Computed values

compound & space group & case & theory & result & expt. \\
\hline
RuCrSr2O6 & Cmc2_1 & transition: Curie & r2SCAN linear response & Weiss temperature from linear-response exchange parameters -1071 K; magnon bandwidth from linear-response theory 236 meV & - \\
Ir2PdSi & I4/mcm & - & GGA-PBE & calculated density 15.18 g/cm3; energy above the convex hull of competing phases 48 meV/atom; cohesive energy 6.15 eV/atom; density of states at the Fermi energy 0.57 per eV per atom & - \\
FeAsSe & P2$_1$3, no. 198 & - & r²SCAN & largest atom-resolved magnetic moment 1.52 μB; saturation magnetisation μ_0M_s 0.00 T; magnetic energy difference ΔE = E$_{other}$ − E$_{FM}$ (lowest-energy other order) -28.2 meV per magnetic atom & - \\
Ac$_2$Fe$_2$O$_3$Se$_2$ & I4/mmm, no. 139 & - & r²SCAN & mean atomic volume 18.4 Å3/atom & - \\
PbCuO2 & Imma & - & r²SCAN & E$_{form}$ -0.97 eV/atom & - \\
NiZrF$_6$ & R$\bar{3}$, no. 148 & - & r2SCAN+rVV10 & largest atom-resolved magnetic moment 1.73 μB; saturation magnetisation μ_0M_s 0.00 T; magnetic energy difference ΔE = E$_{other}$ − E$_{FM}$ (lowest-energy other order) -2 meV per magnetic atom & - \\
ZrTiS$_4$ & P2/m, no. 10 & - & a calculation of effective masses (r2SCAN on HSE06+D3's structure, without spin-orbit coupling) & energy separation between the VBM and the opposite-spin valence band edge 0.00 eV & - \\
Li$_3$Co$_2$O$_5$ & P$\bar{1}$, no. 2 & - & r2SCAN+U & theoretical minimum vertical gap between the valence and conduction bands 1.27 eV & - \\
H$_3$SBr & R3m, no. 160 & - & HSE06 & theoretical E$_{gap}$ 5.57 eV & - \\
YUB8 & Cmmm & - & GGA-PBE & total magnetic moment per atom 0.00 μB/atom & - \\
LiIn2AlCl6 & P-3m1 & - & r2SCAN+rVV10 & calculated density 3.32 g/cm3; energy above the convex hull of competing phases 20 meV/atom; cohesive energy 3.43 eV/atom & - \\
YSc$_2$Fe$_6$ & I4$_1$/amd, no. 141 & - & r²SCAN & calculated density 6.21 g/cm3; energy above the convex hull of competing phases 31 meV/atom; cohesive energy 4.55 eV/atom; density of states at the Fermi energy 0.91 per eV per atom & - \\
InAl$_3$O$_6$ & R32, no. 155 & - & r²SCAN & calculated density 5.11 g/cm3; energy above the convex hull of competing phases 66 meV/atom; cohesive energy 5.90 eV/atom & - \\
Rb$_2$CrO$_3$ & Cmce, no. 64 & - & r2SCAN+U & mean atomic volume 19.0 Å3/atom & - \\
tetragonal copper(II) ferrite & I4$_1$/amd, no. 141 & - & r2SCAN+U & E$_{form}$ -1.35 eV/atom & CuFe2O4 (phase not stated): formation enthalpy = -230.69 kcal/mol (single crystal, 298 K) \\
NaGeIrO$_5$ & C2/c, no. 15 & - & r2SCAN+rVV10 & total magnetic moment per atom 0.16 μB/atom & - \\
V$_3$Co$_2$Ni$_3$Pt$_4$ & I$\bar{4}$m2, no. 119 & - & r²SCAN & largest atom-resolved magnetic moment 1.95 μB; saturation magnetisation μ_0M_s 0.27 T; absolute spin polarisation at the Fermi level 23 %; magnetic energy difference ΔE = E$_{other}$ − E$_{FM}$ (lowest-energy other order) 2 meV per magnetic atom & - \\
Ba$_5$Zn$_2$Th$_2$O$_{11}$ & I4/mmm, no. 139 & - & r²SCAN & total magnetic moment per atom 0.00 μB/atom & - \\
LuNi$_2$Si & Cmcm, no. 63 & - & r²SCAN & E$_{form}$ -0.70 eV/atom & - \\
MgZnOS & P63mc & - & r2SCANh & E$_{form}$ -1.74 eV/atom & - \\
VMo$_2$N$_3$ & P$\bar{6}$2m, no. 189 & - & r²SCAN & total magnetic moment per atom 0.00 μB/atom & - \\
Ba$_2$Co$_2$Al$_2$F$_3$ & P4/nmm, no. 129 & - & r²SCAN & mean atomic volume 18.4 Å3/atom & - \\
FeV$_2$SbO$_8$ & Cmmm, no. 65 & gap: own, wavelength: 589, thickness: 500 & r2SCAN+U with independent particles and r2SCAN+U's gap & spread in the absorption edge across light polarizations 0.26 eV; optical absorption coefficient α at 589 nm 6.52 per μm; photovoltaic efficiency limit for an absorber thickness of 500 nm 15.6 %; IPA optical dielectric constant 6.73 & - \\
Pt2CuAl & P4/mmm & - & r²SCAN & theoretical E$_{gap}$ 0.00 eV & - \\